Computed values

crystal; symmetry; method; ΔHf [eV/atom]
N3 O1 Ti3; Pm3̄m; r2SCAN+rVV10; -1.72
Cl2 Ge2 I2 Pt1 Te2; P3̄m1; r2SCAN+D4; -0.50
Ti2ZnBi3; P-4m2; r2SCAN; -0.10
Ac1 H2 K1 N2; R3̄m; r2SCAN; -0.73